Computed values

Calculations on In5Pd2Ba (Immm, No. 71) with WC yield a density of states within about 0.2 eV of the Fermi level of 0.351 states/eV per atom.
Calculations on NiPt5Co4 (P4/mmm, No. 123) (under 1.5 GPa) with PBEsol yield a reflectance at 589 nm of 70.88 %, a refractive index at 589 nm of 2.760, an extinction coefficient at 589 nm of 4.876, a refractive index at 193 nm of 1.280 and an extinction coefficient at 193 nm of 1.576.
With PET-OMat-S (machine-learned potential), we obtain for AlGa4BAs6 (P3m1, No. 156) (same cell size and shape as Ga4AlBP6) a bulk modulus of 120 GPa.
Calculations on HfBaP2 (P4/nmm, No. 129) with HSE06 yield a calculated band gap of 0.00 eV.